r2SCAN molecular dynamics gives a knocked-on sulfur atom in WS2 (2H polytype, bonded to 3 W, 150-atom cell at 0 K, at r2SCAN+rVV10's lattice, kicked along [-0.18 -0.82 1 0.12], 50° from pointing at a bonded neighbour, on a line that passes 0.8 Å from the W atom 3.9 Å ahead) (remark: not checked against measurements; an atom ends near the limit at which its site counts as vacant) a displacement threshold Td for generating any Frenkel pair of 11.4 eV. r2SCAN molecular dynamics predicts that a knocked-on aluminum atom in AlSb (F-43m, No. 216) (bonded to 4 Sb, 144-atom cell at 0 K, kicked along [-1 -0.72 0.65], 11° from pointing at a bonded neighbour, on a line that passes 0.5 Å from the Sb atom 2.6 Å ahead) (remark: not checked against measurements) has a threshold displacement energy for any permanent damage of 18.0 eV and a displacement threshold Td for generating any Frenkel pair of 18.0 eV. r2SCAN molecular dynamics gives a knocked-on silicon atom in Si2N2O (sinoite structure, axes c < b < a, bonded to 3 N and 1 O, 200-atom cell at 0 K, kicked along [-0.32 1 -0.84], 36° from pointing at a bonded neighbour, on a line that passes 1.0 Å from the O atom 3.6 Å ahead) (remark: this method missed its lab check in oxides; the damage lies in a narrow window, as a stronger kick left none) a threshold displacement energy for any permanent damage of 59.0 eV and a displacement threshold Td for generating any Frenkel pair of 93.0 eV. r2SCAN molecular dynamics predicts that a knocked-on arsenic atom in AlAs (F-43m, No. 216) (bonded to 4 Al, 144-atom cell at 0 K, kicked along [0.17 -1 0.01], 48° from pointing at a bonded neighbour, on a line that passes 1.6 Å from the Al atom 4.4 Å ahead) (remark: not checked against measurements) has a threshold displacement energy for any permanent damage of 16.4 eV and a displacement threshold Td for generating any Frenkel pair of 16.4 eV.